{"formula": "the gas-phase dissociative ionization e⁻ + Hf(OMe)4(thf) → Hf(OMe)3(thf)⁺ + OCH3 + 2 e⁻", "case": "thf: tetrahydrofuran", "xc": "r2SCAN-D4//ωB97X-D3(BJ)", "remark": "not checked against measurements", "thermochemical onset at 0 K [eV]": 8.79}
{"formula": "bare monoclinic ZrO2(-111)", "case": "Cl atom (bonded to B) of intact adsorbed BCl3, coverage 0.75 per nm²", "xc": "r2SCAN on r2SCAN+rVV10 geometries", "ground-state Bader charge of Cl [e]": -0.72, "atoms-in-molecules (AIM) charge on Cl with the core vacancy present and its charge counted [e]": 0.04, "extra electrons in the adsorbate's Bader volumes with the core hole relative to the ground state (overestimate of charge transfer)": 0.16}
{"formula": "cubic TiN", "sg": "No. 225", "case": "randomly distributed substitutional S on N sites, 2.9 per 100 lattice sites, or 6% of the N sites, atoms at rest, averaged over directions", "xc": "r2SCAN + Kubo-Greenwood on PBEsol geometries", "ρ_res [micro-ohm cm]": 19.7, "ρ_res/c (c = defect concentration) [μΩ cm per % of sites]": 6.8}
{"formula": "hydroxyl-covered β-Ga2O3(010) slab with 5.8 terminal and 5.8 bridging OH per nm² of surface", "case": "surface O atom (bonded to H and Ga, and to Zr of the adsorbate; accepting an H bond from O; 0.5 Å below the adsorbate-free surface's top heavy atom) beside the adsorbed product of the step O-H* + ZrCp(NMe2)3 → O-Zr(C5H5)(NMe2)2* + HNMe2, coverage 0.73 per nm²", "xc": "PBEsol ΔSCF on r2SCAN+rVV10 geometries", "remark": "its lab check passed, but had no case like this; the product may have lower forms", "O 1s core-level binding energy (CLBE, from the surface's pre-adsorption vacuum level, aligned to one measured peak) [eV]": 536.63, "O 1s BE shift from the substrate signal [eV]": 0.86}